First-principles data

compound	symmetry	system	functional	remark	result
Be3V2O8	R3	-	hybrid DFT (HSE06)	-	calculated minimum direct energy gap 4.86 eV
Fe6As4O15	P-1	-	hybrid DFT (HSE06)	-	calculated VBM–CBM gap 2.6 eV
Ti5B4C3	P-3m1	-	phonons alone in r²SCAN, at 300 K	-	electronic mean free path ℓ at room temperature calculated with r²SCAN 32.1 nm
InGa2N3	Cmc2_1	temperature: 300	DFT (r2SCAN)	-	lattice contribution to the c-axis thermal conductivity at room temperature from Boltzmann transport theory at the r2SCAN level 68.99 W m⁻¹ K⁻¹
Hg3O2	Cc	-	HSE06 with spin-orbit coupling	-	overall weight of one spin axis in the CB-edge spin texture with the HSE06 hybrid functional 78 %; HSE06 VBM valley splitting 22 meV; HSE06+SOC band gap indirectness (E_dir − Eg) 0.48 eV
HfSnS3	P2_1/c	(210) surface plane	DFT (r2SCAN)	-	surface energy 0.2 J m-2
ZnAlON	I41md	-	r²SCANh	-	electronic dielectric constant 4.56; frequency of the softest optical mode at the Brillouin-zone center 156 cm^-1; highest zone-centre vibrational frequency including the LO shift 790 cm^-1
Pd4SbAs3	P-6m2	-	DFT-PBEsol	-	incompressibility 137 GPa
PdPt2Se3	Pccm	-	hybrid DFT (HSE06)	-	total magnetic moment per atom 0.0 μB/atom
ZnThN2	P4/mmm	-	hybrid DFT (HSE06)	-	total magnetic moment per atom 0.0 μB/atom
RbTe2O6	C2/m	-	DFT (r2SCAN)	-	density 5.38 g/cm^3; crystal binding energy relative to isolated atoms 3.76 eV atom⁻¹
SmBi	Fm-3m	-	phonons alone in r²SCAN, at 300 K	-	electronic mean free path ℓ at room temperature calculated with r²SCAN 30.3 nm
BaRh2Sb2	I4/mmm	(103) surface plane	DFT (r2SCAN)	-	surface energy 0.6 J m-2
OsBeGe	P4/nmm	(112) surface	DFT (r2SCAN)	-	surface energy 1.6 J m-2
BaNbO3	R-3m	-	r²SCAN+rVV10	-	modulus of elasticity in shear 53 GPa; elastic modulus 137 GPa
CoTi3I2	P63mc	-	DFT (r2SCAN)	-	total magnetic moment per atom 0.2 μB/atom
AlHf6O9N3	R3	temperature: 300	DFT (r2SCAN)	-	r2SCAN Boltzmann-transport lattice thermal conductivity κl along the best-conducting direction at room temperature 5.13 W m⁻¹ K⁻¹; directionally averaged lattice thermal conductivity κl at room temperature for a monoisotopic composition (Peierls–Boltzmann equation, r2SCAN) 3.71 W m⁻¹ K⁻¹; proportion of heat-carrying phonon scattering due to four-phonon interactions in an r2SCAN BTE calculation at room temperature 11.1 %; MFP below which phonons contribute 50% of κ_lat at room temperature (r²SCAN, BTE) 40.3 nm; r2SCAN phonon thermal conductivity in the a direction at room temperature from Boltzmann transport theory 2.99 W m⁻¹ K⁻¹; lattice contribution to the thermal conductivity along b at room temperature (Boltzmann transport, r2SCAN meta-GGA) 2.99 W m⁻¹ K⁻¹
AgPtRhO4	Imma	-	hybrid DFT (HSE06)	-	HSE06 maximum zone-center phonon frequency without the non-analytical term correction 650 cm^-1; HSE06 integrated intensity of the strongest infrared band 1242 km/mol per formula unit; total IR intensity per unit volume (HSE06) 39.35 km/mol per Å³; strongest IR line intensity normalized to the sum of all IR intensities, calculated with HSE06 36 %; HSE06 frequency of the most intense IR mode 552 cm^-1
NH4In8(PH4)I10	Pm	-	r²SCAN+rVV10	-	V/N 28 Å^3/atom
CaAuSn	F-43m	-	DFT (r2SCAN)	-	plasma energy (minimum over polarisation directions) 4.54 eV; intermediate principal plasma energy normalized to the largest 1; flat-surface solar absorptance 50 %; daylight transmittance at a film thickness of 10 nm 34 %; plasmonic quality factor −ε1/ε2 at 633 nm 0.00; optical reflectance for 633 nm light 34 %
LiNbO2	P63/mmc	-	DFT (r2SCAN)	without LO-TO splitting	highest-frequency Γ mode without LO–TO splitting 715 cm^-1
Y3AlB	Pm-3m	-	DFT (r2SCAN)	-	density 4.01 g/cm^3; E_hull (compound itself excluded from the hull) 163 meV per atom; crystal binding energy relative to isolated atoms 4.66 eV atom⁻¹; electronic density of states at the Fermi level N(EF) 1.04 per eV per atom
Hf2IrAl3	P2_1/m	(20-1) surface plane	DFT (r2SCAN)	-	work function φ 3.8 eV
ordered Ge0.1Si0.9C	P3m1	(11-20) surface plane	DFT (r2SCAN)	-	valence band maximum below the vacuum level 5.5 eV